monoclinic Ga₂O₃, at a pressure of 15 GPa; DFT-HSE06; calculated energy gap 4.72 eV; vs experiment: Ga2O3 (β, C2/m) at ambient pressure: band gap 5.0 eV
RbYS2 [P63/mmc]; DFT-PBEsol (remark: without LO-TO splitting); maximum zone-center phonon frequency (no LO-TO splitting) 307 1/cm
Ga2PSb [P-4m2]; DFT-HSE06; calculated minimum vertical band gap 0.856 eV
TiZrVSe₆ [R3]; DFT-HSE06; calculated energy gap 0.00 eV